CH₃N(C)CH₂CN(CH)CH₃(ads) → CH₃N(C)CH₂CNCH₃(ads) + CH(ads) on Ni(111); RPBE//rev-vdW-DF2 (remark: not checked against measurements); reaction energy (each species adsorbed separately): -0.88 eV
clean Si(001)-2×1, with its top layer of Sb, reaction S (adatom) + Sb (top layer) → S (top layer) + Sb (adatom) (incorporation of an adatom), 2.36 nm² cell; r2SCAN+rVV10; mean length of the S atom's bonds to the host (as an adatom): 2.46 Å; mean length of the S atom's bonds to the host (in the top layer): 2.33 Å
amorphous SiO₂ surface bearing 4.1 OH groups per nm², reaction O-H* + Hf(NMe2)4 → O-Hf(NMe2)3* + HNMe2 (Hf(NMe2)4 = tetrakis(dimethylamido)hafnium) at a full inhibitor layer of tris(dimethylamino)(methyl)silane (bound by SiMe(NMe2)3 + H* → SiC5H15N2* + C2H7N; 1.4 per nm²), 1.45 nm² cell, gas at 10 Pa; transition-state theory on r2SCAN+rVV10 (remark: not checked against measurements; one patch of a glass that a learned potential made; the slab has a lower form; with estimated vibrations); Arrhenius activation energy of the reaction from the adsorbed state (250 °C): 0.58 eV; log10 of the prefactor of the reaction from the adsorbed state in s⁻¹ (250 °C): 9.6; log10 of the rate constant of the reaction from the adsorbed state in s⁻¹ (250 °C): 4.0; log10 of the reverse rate constant in s⁻¹ (250 °C): 5.4; log10 of the reaction probability per collision (250 °C): -7.1
pair of neutral Al and K atoms in vacuum, lowest electronic state found, positive if the K end is positive; scalar-relativistic r2SCAN; dipole moment (1.5 Å apart): 6.49 D; dipole moment (1.6 Å apart): 6.64 D; dipole moment (1.8 Å apart): 6.77 D; dipole moment (2 Å apart): 6.80 D; dipole moment (2.2 Å apart): 6.90 D; dipole moment (2.4 Å apart): 7.17 D
gas-phase dissociative electron attachment e⁻ + SiMe2(OH) → SiMe(OH)⁻ + CH3; B2GP-PLYP-D3(BJ)//ωB97X-D3(BJ) (remark: not checked against measurements); thermochemical threshold energy at 0 K: 2.22 eV
Se vacancy with added N near the interface of amorphous HfO2 on monolayer WSe2, 1.6 Å into the monolayer WSe2 from interface 1; HSE06+D3(BJ) (remark: one site in one model; not checked against measurements); binding energy (positive if bound) relative to a free N atom (charge 0 before and after): 6.59 eV; binding energy (positive if bound) relative to a free N atom (charge -1 before and after): 7.41 eV; binding energy (positive if bound) relative to a free N atom (Fermi level at the VBM of monolayer WSe2): 6.59 eV; binding energy (positive if bound) relative to a free N atom (Fermi level at mid-gap of monolayer WSe2): 7.16 eV; binding energy (positive if bound) relative to a free N atom (Fermi level at the CBM of monolayer WSe2): 7.32 eV
CH₂CCHCCH* fragmentation step giving CH₂CCHC* + CH* on a θ-CuAl₂(001) slab terminated by Al; RPBE//rev-vdW-DF2; activation barrier from the adsorbed reactant: 1.29 eV; energy of the transition state relative to the gas-phase reactant: -1.13 eV
clean Ru(0001), bis(ethylcyclopentadienyl)ruthenium adsorbed on a full inhibitor layer of trimethylamine (bound by NMe3 → C3H8N* + ½ H2; 3.2 per nm²), less one molecule per cell,, 1.57 nm² cell; r2SCAN+rVV10 (remark: not checked against measurements); molecular adsorption energy (negative if bound): -0.98 eV
amorphous Ga-Zn-O with Ga:Zn = 5:1, O atom (bonded to 3 Ga; to 2 Ga and 1 Zn without the defect; 3.12 Å from the defect) at an O vacancy (charge 0; the missing O was bonded to 3 Ga; nearest metals Ga at 1.6 Å, Ga at 1.6 Å, Ga at 2.3 Å, Ga at 3.3 Å and Ga at 3.7 Å); DFT (r2SCAN) (remark: such values missed their lab check; a learned potential made the glass; the sign means little, as η is near 1); quadrupole coupling C_Q of ¹⁷O: 4.35 MHz; field-gradient asymmetry η: 0.97
an isolated pair of neutral K and I atoms, lowest electronic state found, positive if the I end is positive; scalar-relativistic r2SCAN; dipole moment (0.25 Å apart): 1.53 D; dipole moment (0.3 Å apart): 0.66 D; dipole moment (0.35 Å apart): -3.86 D; dipole moment (0.4 Å apart): -4.20 D; dipole moment (0.45 Å apart): -4.61 D; dipole moment (0.5 Å apart): -4.89 D
θ-aluminium oxide in #12, O-site vacancy (V_{O}), charge -1, spin 1/2, on the O site with 3 Al at a mean 1.79 Å, about Cs symmetry, nucleus: O with 3 Al at 1.81 to 1.86 Å, 4.18 Å from the atom with the most spin, mean of 2 alike; r2SCAN on HSE06 geometries (remark: in a test radical the isotropic part was over 25% off the all-electron value); isotropic ¹⁷O hyperfine coupling a: -36.4 MHz; axial ¹⁷O hyperfine coupling b (A∥ = a + 2b): -3.73 MHz
dissociative electron attachment to gas-phase CHClI₂ yielding CHI₂⁻ + Cl; CCSD(T)//ωB97X-D3(BJ) (remark: not checked against measurements); thermochemical threshold energy at 0 K: 1.13 eV